Formula; Space group; Case; Functional; Remark; Result
pyrite-type PtN₂; -; F atom occupying a N lattice site, substitution level 1/16; r2SCAN+D3(BJ)-ATM; doubtful: the moment doesn't fit the electron count, so bands are partly filled on this k-mesh; "net spin magnetisation per cell 1.125 μ_B; largest single-site spin moment (m_max) 0.718 μ_B"
Mo₈Ru; I4/mmm; -; WC; -; DOS within ~0.2 eV of E_F 0.963 states/eV per atom
SrCa₅Zn₆; Cmmm; (010) facet, film 7.8 angstroms in thickness; DFT-HSE06; -; DOS within ~0.2 eV of E_F 0.641 states/eV per atom
RhCu₅; P4/mmm; -; DFT-r2SCAN; -; formation energy per atom 0.04 eV/atom
Mg₂HgS₃; Fdd2; Sb atom occupying a Hg lattice site, substitution level 1/4; MACE-MPA-0 (machine-learned potential); -; ΔE_sub 1.04 eV
Pd2Sn3; P63/mmc; (0001) surface, 19.5 Å film; DFT (LDA); -; work function φ 4.17 eV
Sc₂PdCu; P4/mmm; -; PET-OMAD-S (machine-learned potential); -; bulk modulus B 101 GPa
CoAuSn₆; R-3; Fe atom occupying a Co lattice site, substitution level 1/4; DFT-PBEsol; -; ΔE_sub 0.77 eV
Cd2HgSe3; P21; neutral Hg vacancy, 24-atom cell, from the pure elements; r2SCAN+D3(BJ)-ATM; doubtful: it includes the strain energy of another functional's geometry; E_f 2.71 eV
Hg4SeS3; Pm; -; r2SCAN+D3(BJ); -; "direction-averaged hole mass m_h (harmonic mean) 0.785 m_0; Hill-averaged shear modulus G_H 10.55 GPa; Young's modulus (Voigt–Reuss–Hill average) 27.58 GPa; Poisson's ratio (Hill) 0.308"
Sn3S4Se2; C2/m; sheet, 1 layer; HSE06@PBE; -; calculated minimum vertical band gap 1.760 eV
Ca₃ZnAl₃Ge₂; P-62m; -; DFT-r2SCAN; -; "cell length a 7.024 angstrom; c 4.380 angstrom"
Y3Cu2Ga9; C2/m; Sn substituting for Ga (6-fold site), 1 in 18; HISS; -; DOS within ~0.4 eV of E_F 0.256 states/eV per atom
ordered Al₀.₅In₀.₂₅Ga₀.₂₅P₀.₇₅Sb₀.₂₅; Amm2; -; r2SCAN+rVV10+SOC; -; "direction-averaged hole mass m_h (harmonic mean) 0.205 m_0; energy relative to the composition-weighted average of In₃GaP₃Sb and Al₃GaP₃Sb in their Amm2 forms -9.998 meV atom⁻¹"
Ca₂Cu₂Ga; C2/c; (010) facet, film 11.1 angstroms in thickness; DFT-PBEsol; -; work function φ 3.15 eV
TaPtS₂Se₂; -; Cl atom occupying a Se lattice site (next to 2 Pt and 1 Ta) in a sheet, doped with 6.25% chlorine; DFT (LDA); -; work function φ 5.05 eV